monoclinic HfO2 [P2_1/c], complex of Nb substituting for Hf and S substituting for O, charge -1, spin 1, on the O site with 3 Hf at a mean 2.08 Å, about C1 symmetry, nucleus: S with 1 Nb at 2.34 Å, 3 Hf at 2.37 to 3.06 Å and 1 O at 2.69 Å, part of the defect, 2.34 Å from the atom with the most spin by r²SCAN on HSE06 geometries (remark: the isotropic part lacks core polarization) -> isotropic ³³S hyperfine constant -4.25 MHz, anisotropic ³³S hyperfine parameter b (A∥ = a + 2b) -0.65 MHz
thermal atomic layer deposition of Rh on Rh(100) using [RhCl(PF3)2]2 and H2O, doses: 10 Pa for 2 s then 100 Pa for 10 s, with 5 s purges by a mean-field microkinetic model on RPBE//rev-vdW-DF2 (worse than guessing on published processes) (remark: this model missed its lab check; saturation is unsure, as dense layers rebuild the surface; self-limited growth) -> net number of Rh atoms deposited per unit area per cycle at 300 °C 0.56 atoms/nm²
hydroxylated (1-102)-oriented α-Al2O3 slab with 4.1 singly coordinated and 4.1 bridging OH groups per nm², C atom (bonded to 2 H, O and C) of intact adsorbed EtOH, at a coverage of 0.82/nm² by r²SCAN on r²SCAN+rVV10 geometries -> Bader charge on C in the ground state 0.43 e, final-state Bader charge of C, including the core-hole charge -0.63 e, screening electrons gained by the adsorbate with the core hole (Bader count, which overstates charge transfer) 0.13
AlN, complex of Hf substituting for Al and Sc substituting for Al, charge 0, spin 1/2, about C1 symmetry, nucleus: Al with 4 N at 1.88 to 1.89 Å, 5.32 Å from the atom with the most spin by r²SCAN on HSE06 geometries -> aluminum-27 nuclear quadrupole coupling eQV_zz/h 1.77 MHz, Voronoi spin population of the atom 0.006 electrons
4H-SiC, complex of Al substituting for Si and O substituting for C, lowest-energy configuration for each charge state by HSE06 (remark: not checked against measurements) -> thermodynamic transition level ε(0/-1) relative to the valence band maximum at a hydrostatic volumetric strain of -1.5% 2.913 eV, thermodynamic transition level ε(0/-1) relative to the valence band maximum at a hydrostatic volumetric strain of +1.5% 2.855 eV, defect level E(0/-1) − E_v, (001) biaxial strain of -2% 2.768 eV, defect level E(0/-1) − E_v, (001) biaxial strain of +2% 2.748 eV, (0/-1) charge transition level above the VBM at -1% strain under uniaxial stress along [100], most favorable defect orientation 2.813 eV, (0/-1) charge transition level above the VBM at +1% strain under uniaxial stress along [100], most favorable defect orientation 2.808 eV
In-for-Ta substitution in amorphous Ta4N, site average by r²SCAN (remark: not checked against measurements; a learned potential made the glass) -> ΔE_sub, reference: bulk In, bulk Ta 1.56 eV
amorphous SiO2 surface with 4.1 OH groups per nm², band of the bend of OH bonded to Si (the lower in wavenumber of 2 such; 2 modes per cell) at the reacting site before the step O-H* + O-HfCl3* → (O)2HfCl2* + HCl (earlier: HfCl4 binds at O-H and loses Cl as HCl), simulation cell of 1.5 nm² by r²SCAN+rVV10 (remark: such values missed their lab check in r2SCAN+rVV10; one small patch, and a learned potential made the glass) -> intensity-weighted band centre (harmonic) 872 cm-1
Ru(CH2C(CH)CH2)(CO)3* → Ru(CO)3* + CH2C(CH)CH2* on the Al/Ru-terminated RuAl(110) surface by r²SCAN+rVV10//rev-vdW-DF2 (remark: the same calculation in rev-vdW-DF2 missed its lab check; a ligand is bound by another atom than usual; the barrier may be far too high, as the path may not begin at the reactant's lowest pose; the slab's lower magnetic state isn't used) -> intrinsic activation energy of the surface step, from the adsorbed reactant 0.75 eV
rearrangement cyclo[C(CF3)CHC(CF3)OSiO]* → SiOC(CF3)(CHC(CF3)(O))* on Ir (111) by rev-vdW-DF2 -> length of the breaking O-Si bond in the transition state 2.27 angstrom, ν_imag of the transition state (magnitude, slab frozen) 37 cm-1, net Bader charge on the adsorbate in the activated complex 0.23 e, ZPVE correction to the forward barrier height -0.04 eV
dimerized Ge(100) (2×1) with a single H chemisorbed on every dimer atom, recoil ejection of Ge from the surface, kick along the outward normal to Ge, 4 Ge-Ge bonds to the surface, 2.72 Å below the highest atom, 1.28 nm² cell at 0 K by HSE06 on r²SCAN geometries (remark: the same calculation in r2SCAN missed its lab check on differences between elements' cohesive energies) -> E_removal (neutral Ge to infinite separation, unrelaxed) 7.74 eV
amorphous In-Ga-Zn-O (In:Ga:Zn = 2:3:1), O atom (bonded to 1 In and 2 Ga; to 2 In and 1 Ga without the defect; 3.00 Å from the defect) at an O vacancy holding two H (charge 0; as two H on metals; the missing O was bonded to 1 In, 2 Ga and 1 Zn; nearest metals Ga at 2.0 Å, Ga at 2.2 Å, In at 2.3 Å, Zn at 2.8 Å and Ga at 3.4 Å) by HSE06 on r²SCAN geometries (remark: such values missed their lab check; a learned potential made the glass) -> ¹⁷O quadrupolar coupling constant C_Q -3.69 MHz
the reaction HfCpCl* → Hf(Cp)* + Cl* on Si-terminated HfSi(210) (axes b < c < a) by RPBE//rev-vdW-DF2 -> intrinsic activation energy of the surface step, from the adsorbed reactant 1.10 eV
adsorbate-free TiN(100), reaction MeOH → OMe* + H* (dissociative adsorption), surface supercell of 1.16 nm² by transition-state theory on r²SCAN+rVV10 (remark: this method missed its lab check on barriers; its electronic state is in doubt) -> log10 of the rate constant in s⁻¹ from the adsorbed state at 100 °C 9.5, log10 of the rate constant in s⁻¹ from the adsorbed state at 200 °C 10.1, log10 of the rate constant in s⁻¹ from the adsorbed state at 300 °C 10.5, log10 of the rate constant in s⁻¹ from the adsorbed state at 400 °C 10.8
gas-phase reaction SiCl2I2 + HI → SiClI3 + HCl by PBE0-D3(BJ)//ωB97X-D3(BJ) -> heat of reaction ΔH at 298 K 10.7 kJ mol⁻¹
amorphous indium gallium oxide with an atomic In:Ga ratio of 3:1, O atom (bonded to 4 In at 2.13 to 2.24 Å), defect-free, melt-quenched sample 7 by r²SCAN with semicore states (remark: such values missed their lab check; a learned potential made the glass) -> ¹⁷O quadrupolar coupling constant C_Q 2.74 MHz
single Re adatom on bare C54-TiSi2(001), no reaction with the surface by r²SCAN+rVV10 (remark: this method missed its lab check; rests on an intact structure that is metastable against reacting with the surface; the thin slab distorts; the surface is metastable, as it has a lower form) -> E_b = E_slab + E_atom − E_slab+atom 5.61 eV